Computed values

| formula | case | theory | remark | initial-state In 1s binding-energy shift (relative to its element's mean in the defect-free film) [eV] | initial-state In 1s binding-energy shift (relative to the same atom without the defect) [eV] |
|---|---|---|---|---|---|
| a-InGaZnO4 cooled at a rate of 3 × 10¹² K/s | In atom (bonded to 4 O and 1 H; to 5 O without the defect; 2.27 Å from the defect) at an O vacancy holding two H (charge +2; as one H on metal and a hydroxyl; the missing O was bonded to 2 In, 1 Ga and 1 Zn; nearest metals Ga at 1.9 Å, Zn at 2.1 Å, In at 2.3 Å, In at 2.5 Å and Zn at 3.3 Å) | DFT-r2SCAN | not checked against measurements; a learned potential made the glass; without the cell's charged background, about 0.2 eV higher per unit of positive charge; with the core hole its sign may differ | 0.62 | 0.58 |